First-principles data

According to PBE, Pt6 Sn1 Zn1 (space group P4/mmm) (-2.4% uniaxial strain along [001]) has a calculated band gap of 0.00 eV.